Calculated properties

[r2SCAN on r2SCAN+rVV10 geometries] amorphous SiO2 with 2.1 OSiMe3 and 2.1 OH per nm², surface Si atom (bonded to O and 2 C, and to C of the adsorbate; 1.8 Å below the adsorbate-free surface's top heavy atom) beside reacted CO (turned into C2H3O (with CH3 from the slab, on Si)), coverage 0.69 per nm² (remark: one small patch, and a learned potential made the glass; the surface is metastable, as it has a lower form; other products may be lower): atoms-in-molecules (AIM) charge on Si in the ground state = 2.87 e, net Bader charge of the core-ionized silicon atom, core-hole charge included = 2.05 e
[r2SCAN] diffusion of germanium in bulk rhodium (remark: this method missed its lab check): Arrhenius activation energy for diffusion, including any point-defect formation term = 3.08 eV
[HSE06 ΔSCF on r2SCAN+rVV10 geometries] OH-terminated m-HfO2(001) (7.6 bridging OH nm⁻²), C atom (in C2H5Zn; bonded to 2 H, C and Zn) of the adsorbed product of the step O-H* + ZnEt2 → O-ZnEt* + C2H6, coverage 0.95 per nm² (remark: not checked against measurements; the product may have lower forms): C 1s BE shift from C bonded to 2 H, C and Zn in gaseous ZnEt2 = -1.04 eV
[r2SCAN+rVV10] La2Hf2O7 in the amorphous state, reaction Hf-O + NH3 → Hf-NH2 + H-O of one molecule with one Hf-O bond, at one 2.03 Å bond picked for a low transition state, with the attacked Hf bonded to 6 O, and the leaving O to 1 Hf and 3 La at angles of 87°, 95° and 96° to the bond (remark: a learned potential made the glass; the attacked bond doesn't fully break): calculated Eg (supercell, Γ, product state) = 4.18 eV
[r2SCAN with semicore states] amorphous In-Ga-Zn-O (In:Ga:Zn = 5:1:3), Zn atom (bonded to 4 O at 1.89 to 2.12 Å), defect-free, quenched sample 5 (remark: such values missed their lab check; a learned potential made the glass; the sign means little, as η is near 1): C_Q (e²qQ/h) of ⁶⁷Zn = -23.7 MHz
[r2SCAN] in-plane migration of the substitutional S plus Ru-site vacancy pair along the Σ3 (111)[1-10] symmetric tilt boundary of RuAl with the CsCl structure (remark: not checked against measurements; the defect's lowest form includes an antisite, and might come apart): defect segregation energy with respect to bulk RuAl (negative = bound) = -1.45 eV
[r2SCAN ΔSCF on r2SCAN+rVV10 geometries] hexagonal La2O3 with a bare (0001) surface, surface O atom (bonded to 3 La, and to Si of the adsorbate; 0.5 Å above the adsorbate-free surface's top heavy atom) beside reacted SiH2I2 (split into H2ISi (on La and O) and I (on La)), coverage 0.83 per nm² (remark: its lab check passed, but had no case like this; other products may be lower; a little less sure, as it converged slowly): BE(O 1s) relative to E_vac of the surface prior to adsorption (single-line experimental calibration) = 535.60 eV
[HSE06] Al2O3 film on a cation-terminated (001) In0.5Ga0.5As substrate, O atom (bonded to 3 Al at 1.77 to 1.80 Å; 2.3 Å from the defect's centre; 2.7 Å into the amorphous Al2O3 from the interface) at an O vacancy (charge 0; 1.7 Å into the amorphous Al2O3 from the interface) in a stack (remark: one small model of the interface; the alloy is an ordered stand-in; includes a wider rearrangement of the stack; its carriers may lie in a trap of the stack's own): ground-state intrinsic atomic orbital charge q_IAO of O = -0.90 e
[r2SCAN ΔSCF on HSE06 geometries] SiO2 layer on the 4H-SiC(1-100) surface, Si atom (bonded to 1 H at 1.74 Å and 3 C at 1.81 to 1.86 Å; bonded to the added H; 1.4 Å into the 4H-SiC from the interface) at interstitial H (charge +1; 2.9 Å into the 4H-SiC from the interface) in a stack (remark: atoms' shifts narrowly missed their lab check; one small model of the interface; a final state kept from drawing electrons into an empty level; the frozen core made Si's shifts 12% too large in test molecules): Si 2p CLS vs. the same atom with the defect absent = 1.35 eV
[HSE06 ΔSCF] orthorhombic Hf0.5Zr0.5O2(100) on amorphous SiO2, O atom (bonded to 1 Al at 1.74 Å and 1 Zr at 1.89 Å with an angle of 127°; bonded to the added Al; 0.5 Å into the orthorhombic Hf0.5Zr0.5O2 from the interface) at an O vacancy with 2 Al in place of Hf and Zr beside it (charge 0; 1.1 Å into the orthorhombic Hf0.5Zr0.5O2 from the interface) in a stack (remark: atoms' shifts narrowly missed their lab check; one small model of the interface; the alloy is an ordered stand-in): O 1s CLS vs. the same atom with the defect absent = -0.28 eV
[r2SCAN+rVV10] isolated S adatom on Ag(111): d_min(adatom–Ag) at the saddle point of the lowest-energy hopping path = 2.40 Å, saddle-point height over the outermost atom of the clean surface, lowest-energy hopping path = 1.72 Å, Bader charge at the saddle point for the most favorable hop = -0.63 e, abs(ms) of the adatom from Hirshfeld partitioning, saddle point of the lowest-barrier hop = 0.00 μB
[r2SCAN+rVV10] OH-covered 4H-SiC (0001) face (one OH per topmost silicon atom), surface O atom (bonded to H and Si, and to Al of the adsorbate; donating an H bond to O; 0.1 Å above the adsorbate-free surface's top heavy atom) beside intact adsorbed AlMe3, coverage 1.02 per nm² (remark: an idealized termination): oxygen–hydrogen bond length = 1.00 Å, oxygen–silicon bond length = 1.71 Å, interatomic distance of the O-Al bond (substrate to adsorbate) = 2.06 Å, H···O distance as donor D in D–H···O = 1.77 Å
[HSE06] α-aluminum oxide, Ga dopant on an Al site neighboring an Y dopant on an Al site (GaAl–YAl), charge -1, spin 1/2, about C1 symmetry, nucleus: Al with 6 O at 1.70 to 2.05 Å, 3.82 Å from the atom with the most spin (remark: this charge is never the stable one; the isotropic part lacks core polarization): isotropic hyperfine parameter a for ²⁷Al = 25.2 MHz, ²⁷Al anisotropic hyperfine constant b (A∥ = a + 2b) = 1.41 MHz
[DD-RSH-CAM] boron nitride (F-43m), Si interstitial (Si_i) (remark: a lower state may be missing; the guest may have taken a host atom's site; this method missed its lab check): ε(+2/+4) − Ev = 2.03 eV, Ec − ε(+2/+4) = 4.52 eV, ε(+1/+2) − Ev = 3.03 eV, Ec − ε(+1/+2) = 3.51 eV, ε(0/+1) − Ev = 3.65 eV, Ec − ε(0/+1) = 2.89 eV
[optB88-vdW//rev-vdW-DF2] reaction N2H4* → 2 NH2* on Mo(321) precovered with 1.2 PhEt per nm², 1.67 nm² cell, PhEt: ethylbenzene (remark: not checked against measurements): reaction energy relative to isolated adsorbed species, without coadsorbate interactions = -3.57 eV
[optB88-vdW//rev-vdW-DF2] the reaction Al(N(CH3)2)(acac)* → Al(N(CH3)2)* + acac* on Al-terminated NiAl(100), acac: acetylacetonate (remark: this method puts whole depositions too far uphill): reaction energy relative to isolated adsorbed species, without coadsorbate interactions = 0.08 eV
[ωB97M-V//ωB97X-D3(BJ)] the gas-phase ligand exchange ScBr3 + SiH2I2 → ScBr2I + SiH2BrI (remark: not checked against measurements): molar reaction enthalpy ΔrH at T = 298 K = 2.5 kJ/mol, ΔrG(100 °C, 1 bar) = -2.8 kJ/mol, ΔrG(200 °C, 1 bar) = -4.2 kJ/mol, ΔrG(300 °C, 1 bar) = -5.6 kJ/mol, ΔrG(400 °C, 1 bar) = -7.1 kJ/mol
[r2SCAN] non-crystalline InGaZnO4 formed by cooling at 270 kelvin per picosecond, O atom (bonded to 1 Ga and 3 Zn; 3.63 Å from the defect) at an O vacancy with one H 4.0 Å away (charge -1; as H on metal; the missing O was bonded to 2 In and 1 Ga; the metals nearest to the vacant site are Zn at 1.7 Å, In at 2.0 Å, In at 2.5 Å, Zn at 3.0 Å and Ga at 3.5 Å) (remark: such values missed their lab check; a learned potential made the glass; it may ionize in a larger cell; metals trap two of the electrons, and in HSE06 such forms are almost never as stable as charge +1): ¹⁷O quadrupolar coupling constant C_Q = -2.84 MHz, asymmetry ηQ of the quadrupole coupling tensor = 0.73
[transition-state theory on rev-vdW-DF2//r2SCAN+rVV10] GaN(10-10) surface with one NH2 bonded to each topmost Ga atom and one H to each topmost N atom, reaction N-H* + WF6 → N-WF5* + HF (first ligand exchange), 0.99 nm² cell (remark: r2SCAN+rVV10 missed its lab check on barriers; other bonds change too): common logarithm of the reaction rate in s⁻¹ per open site under 1 Torr of reactant gas at 400 °C = 3.9, lg(k/s⁻¹) for passage over the barrier from the adsorbed state at 100 °C = 3.1, lg(k/s⁻¹) for passage over the barrier from the adsorbed state at 200 °C = 5.2, lg(k/s⁻¹) for passage over the barrier from the adsorbed state at 300 °C = 6.6, lg(k/s⁻¹) for passage over the barrier from the adsorbed state at 400 °C = 7.6
[r2SCAN+rVV10] SH/H-terminated Ge(100)-(2×1), one SH and one H per dimer, with the SH groups all on one side of the row, etch step (*Ge)2(*GeH)Ge(SH) + HF(g) + H2O(g) → (*Ge)2GeF(SH) + *GeH2 + H2O(g) (HF breaking the Ge-Ge dimer bond, with H2O as the proton's relay), at a site where one Ge atom starts bonded to S at 2.26, Ge at 2.45, Ge at 2.46, Ge at 2.50 Å, 1.28 nm² cell: germanium-fluorine distance in the transition-state geometry, for the bond that forms = 1.91 Å, oxygen-hydrogen distance in the transition-state geometry, for the bond that forms = 1.04 Å, germanium-hydrogen distance in the transition-state geometry, for the bond that forms = 2.34 Å, F-H separation at the saddle point (bond broken in the reaction) = 1.42 Å, O-H separation at the saddle point (bond broken in the reaction) = 1.01 Å, Ge-Ge distance at the transition state, a bond that the reaction breaks = 3.37 Å
[rev-vdW-DF2] isolated Cr adatom on F-covered Si(111) (F bound 1:1 to the top-layer Si atoms) (remark: the same calculation in r2SCAN+rVV10 missed its lab check on barriers; an idealized termination): lowest hopping diffusion barrier = 0.148 eV
[RPBE//rev-vdW-DF2] I atom on Ni-terminated δ-Ni2Si(100) with axes b < a < c and a CH2CHCH2 precoverage of 2.9 nm⁻², 1.05 nm² cell (remark: the same calculation in rev-vdW-DF2 missed its lab check on clean surfaces; the layer rearranges into a higher form than its reference, and a lower one may exist): adsorbate binding energy (negative = attractive) = -1.85 eV, change in E_ads with respect to the pristine surface (positive = less strongly bound) = 0.69 eV
[PBEsol] indium(III) antimonide (F-43m), in shear on (111) along [-1-12], other stresses relaxed: true (Cauchy) shear stress when sheared by 1.4% = 0.24 GPa, true (Cauchy) shear stress when sheared by 3.5% = 0.61 GPa, true (Cauchy) shear stress when sheared by 7% = 1.27 GPa, true (Cauchy) shear stress when sheared by 10.5% = 1.94 GPa, true (Cauchy) shear stress when sheared by 14% = 2.59 GPa, true (Cauchy) shear stress when sheared by 17.5% = 3.14 GPa
[r2SCAN+rVV10] bare wurtzite-type ZnO(10-10), band of the symmetric Hf-O stretch of O bonded to Hf and three Zn (mixed with the Zn-O stretch of O bonded to Hf and three Zn; one mode per cell) at the reacting site after the step HfCl4 → HfCl3* + Cl*, 1.3 nm² cell (remark: the product may have lower forms): average interatomic distance in the bonds that stretch = 2.013 Å, longitudinal Cartesian force constant between the bonded atoms = 11.7 eV/Å², contrib. of named motion to band = 54 %